We ran DFT (r2SCAN) on a Ga atom (bonded to 4 O; 3.40 Å from the defect) at an O vacancy (charge +2; the missing O was bonded to 1 In and 2 Ga; nearest metals In at 2.2 Å, Ga at 3.0 Å, Ga at 3.0 Å, Zn at 3.1 Å and Ga at 3.4 Å) in a-In–Ga–Zn–O with cation ratio In:Ga:Zn = 1:1:2 (remark: such values missed their lab check; a learned potential made the glass) and found that its ⁷¹Ga quadrupole coupling C_Q (eQV_zz/h) is 6.0 MHz and its ηQ is 0.62. When a Ga atom (bonded to 4 O; 2.43 Å from the defect) at interstitial H (charge -1; as a hydroxyl; nearest metals Ga at 2.4 Å, Zn at 2.6 Å, In at 2.8 Å, In at 2.9 Å and Ga at 3.2 Å) in amorphous In-Ga-Zn oxide (In:Ga:Zn = 1:4:1) is calculated with LAK on r2SCAN geometries (remark: such values missed their lab check; a learned potential made the glass; metals trap two of the electrons, and in HSE06 such forms are almost never as stable as charge +1), the ⁷¹Ga quadrupole coupling C_Q (eQV_zz/h) is 11.2 MHz. We ran DFT (r2SCAN) on a Ga atom (bonded to 4 O; 3.59 Å from the defect) at an O vacancy holding two H (charge +2; as one H on metal and a hydroxyl; the missing O was bonded to 2 In, 1 Ga and 1 Zn; nearest metals Ga at 1.9 Å, In at 2.2 Å, In at 2.6 Å, Zn at 2.6 Å and Zn at 3.5 Å) in reduced-density amorphous InGaZnO₄ (ρ = 4.75 g cm⁻³) (remark: such values missed their lab check; a learned potential made the glass; the sign means little, as η is near 1) and found that its ⁷¹Ga quadrupole coupling C_Q (eQV_zz/h) is -19.7 MHz and its ηQ is 0.93. We ran LAK on r2SCAN geometries on a Ga atom (bonded to 4 O; 3.48 Å from the defect) at an O vacancy holding two H (charge 0; as two H on metals; the missing O was bonded to 1 In, 2 Ga and 1 Zn; nearest metals Zn at 1.9 Å, Ga at 2.0 Å, In at 2.2 Å, Ga at 3.0 Å and Ga at 3.2 Å) in a-In–Ga–Zn–O with cation ratio In:Ga:Zn = 1:2:1 (remark: such values missed their lab check; a learned potential made the glass; includes a lasting rearrangement of the glass) and found that its ⁷¹Ga quadrupole coupling C_Q (eQV_zz/h) is 22.4 MHz. When a Ga atom (bonded to 5 O at 1.87 to 2.03 Å) in a-In–Ga–Zn–O with cation ratio In:Ga:Zn = 1:3:2 (defect-free quenched configuration #1) is calculated with r2SCAN with semicore states (remark: such values missed their lab check; a learned potential made the glass), the ⁷¹Ga quadrupole coupling C_Q (eQV_zz/h) is -11.8 MHz. When a Ga atom (bonded to 5 O; 3.15 Å from the defect) at an O vacancy holding two H (charge +2; as one H on metal and a hydroxyl; the missing O was bonded to 3 In; nearest metals In at 1.9 Å, In at 2.1 Å, In at 2.3 Å, In at 3.1 Å and Ga at 3.3 Å) in amorphous In-Ga-Zn oxide (In:Ga:Zn = 2:1:1) is calculated with HSE06 on r2SCAN geometries (remark: such values missed their lab check; a learned potential made the glass), the ⁷¹Ga quadrupole coupling C_Q (eQV_zz/h) is 17.7 MHz. We ran DFT (r2SCAN) on a Ga atom (bonded to 4 O; 3.90 Å from the defect) at an O vacancy holding one H (charge -1; as H on metal; the missing O was bonded to 2 In and 2 Ga; nearest metals In at 2.0 Å, In at 2.3 Å, Ga at 2.3 Å, Ga at 2.3 Å and In at 2.9 Å) in a-In–Ga–Zn–O with cation ratio In:Ga:Zn = 3:2:1 (remark: such values missed their lab check; a learned potential made the glass; it may ionize in a larger cell; metals trap two of the electrons, and in HSE06 such forms are almost never as stable as charge +1; the sign means little, as η is near 1) and found that its ⁷¹Ga quadrupole coupling C_Q (eQV_zz/h) is -16.2 MHz and its ηQ is 0.91. When a Ga atom (bonded to 4 O; 2.97 Å from the defect) at interstitial H (charge +1; as a hydroxyl; nearest metals Zn at 2.4 Å, Zn at 2.6 Å, In at 2.7 Å, In at 2.7 Å and In at 2.8 Å) in a-In–Ga–Zn–O with cation ratio In:Ga:Zn = 2:2:1 is calculated with LAK on r2SCAN geometries (remark: such values missed their lab check; a learned potential made the glass), the ⁷¹Ga quadrupole coupling C_Q (eQV_zz/h) is 13.8 MHz. When a Ga atom (bonded to 4 O; 3.58 Å from the defect) at an O vacancy (charge +2; the missing O was bonded to 1 In and 2 Zn; nearest metals Zn at 2.2 Å, In at 2.6 Å, Zn at 2.9 Å, Zn at 3.2 Å and In at 3.2 Å) in amorphous In-Ga-Zn oxide (In:Ga:Zn = 3:1:2) is calculated with HSE06 on r2SCAN geometries (remark: such values missed their lab check; a learned potential made the glass), the ⁷¹Ga quadrupole coupling C_Q (eQV_zz/h) is -13.3 MHz. We ran HSE06 on r2SCAN geometries on a Ga atom (bonded to 5 O; 3.39 Å from the defect) at interstitial H (charge -1; as a hydroxyl; nearest metals In at 2.6 Å, In at 2.8 Å, Ga at 2.9 Å, Ga at 3.0 Å and Ga at 3.4 Å) in amorphous In-Ga-O with In:Ga = 1:2 (remark: such values missed their lab check; a learned potential made the glass; metals trap two of the electrons, and in HSE06 such forms are almost never as stable as charge +1; the sign means little, as η is near 1) and found that its ⁷¹Ga quadrupole coupling C_Q (eQV_zz/h) is 13.5 MHz. When a Ga atom (bonded to 4 O; 2.52 Å from the defect) at an O vacancy (charge +2; the missing O was bonded to 2 In, 1 Ga and 1 Zn; nearest metals Zn at 1.8 Å, Ga at 2.5 Å, In at 2.6 Å, In at 2.7 Å and Zn at 3.5 Å) in a-In–Ga–Zn–O with cation ratio In:Ga:Zn = 4:2:3 is calculated with LAK on r2SCAN geometries (remark: such values missed their lab check; a learned potential made the glass; the structure isn't a minimum in HSE06), the ⁷¹Ga quadrupole coupling C_Q (eQV_zz/h) is 19.9 MHz. We ran LAK on r2SCAN geometries on a Ga atom (neighbours O at 1.80, 1.82, 1.85 and 1.94 Å; nearest metal Zn at 2.67 Å; 3.08 Å from the defect) at an O vacancy (charge +2; the missing O was bonded to 2 Ga and 1 Zn; nearest metals Zn at 2.6 Å, Ga at 3.0 Å, Zn at 3.1 Å, Ga at 3.1 Å and In at 3.1 Å) in a-In–Ga–Zn–O with cation ratio In:Ga:Zn = 1:1:4 (remark: such values missed their lab check; a learned potential made the glass; includes a lasting rearrangement of the glass) and found that its ⁷¹Ga quadrupole coupling C_Q (eQV_zz/h) is 22.3 MHz and its ηQ is 0.64. We ran LAK on r2SCAN geometries on a Ga atom (bonded to 5 O; 2.39 Å from the defect) at an O vacancy holding one H (charge -1; as H on metal; the missing O was bonded to 3 Ga; nearest metals Ga at 1.8 Å, Ga at 1.9 Å, Ga at 2.4 Å, Ga at 3.3 Å and Ga at 3.6 Å) in non-crystalline Ga₂O₃ (remark: such values missed their lab check; a learned potential made the glass; metals trap two of the electrons, and in HSE06 such forms are almost never as stable as charge +1; the sign means little, as η is near 1) and found that its ⁷¹Ga quadrupole coupling C_Q (eQV_zz/h) is 7.0 MHz. When a Ga atom (bonded to 4 O; 3.21 Å from the defect) at interstitial H (charge -1; as a hydroxyl; nearest metals Ga at 2.5 Å, Ga at 2.7 Å, In at 2.8 Å, In at 3.0 Å and Ga at 3.2 Å) in a-In–Ga–Zn–O with cation ratio In:Ga:Zn = 2:3:1 is calculated with LAK on r2SCAN geometries (remark: such values missed their lab check; a learned potential made the glass; it may ionize in a larger cell; metals trap two of the electrons, and in HSE06 such forms are almost never as stable as charge +1; the sign means little, as η is near 1), the ⁷¹Ga quadrupole coupling C_Q (eQV_zz/h) is -16.9 MHz. We ran DFT (r2SCAN) on a Ga atom (bonded to 5 O at 1.88 to 2.22 Å) in amorphous In-Ga-O with In:Ga = 2:1 (defect-free quenched configuration #1) (remark: such values missed their lab check; a learned potential made the glass) and found that its ⁷¹Ga quadrupole coupling C_Q (eQV_zz/h) is -22.4 MHz and its ηQ is 0.71. When a Ga atom (bonded to 4 O; 2.91 Å from the defect) at an O vacancy holding two H (charge +2; as one H on metal and a hydroxyl; the missing O was bonded to 1 In, 1 Ga and 2 Zn; nearest metals Ga at 1.9 Å, Zn at 2.0 Å, Zn at 2.2 Å, In at 3.1 Å and Ga at 3.5 Å) in a-In–Ga–Zn–O with cation ratio In:Ga:Zn = 1:3:6 is calculated with LAK on r2SCAN geometries (remark: such values missed their lab check; a learned potential made the glass), the ⁷¹Ga quadrupole coupling C_Q (eQV_zz/h) is -17.7 MHz.